With MACE-MPA-0 (machine-learned potential), we obtain for AlCu6Zr in P4/mmm, No. 123 (with the lattice vectors of ZrPt6Al) a modulus of rigidity (Hill average) of 20.17 GPa, a Hill-averaged Young's modulus of 54.33 GPa, a C11 of 80.76 GPa, a C12 of 51.30 GPa, a C13 of 49.26 GPa and a C33 of 72.28 GPa.